Computed values

Q: What does TPSS give for ZnZrNi2 intermetallic (space group No. 123)?
A: The ΔHf is -0.31 eV per atom.

Q: What does PBEsol give for Ta3CrMo2 (space group P4/mmm)?
A: The ΔHf is -0.12 eV per atom.

Task: estimate the r2SCAN result for BeCu2Br3Cl (space group No. 8).
Answer: ΔHf -0.85 eV per atom

Q: What does r2SCAN give for Ba2HfO4 (space group Pbam)?
A: The ΔHf is -3.28 eV per atom.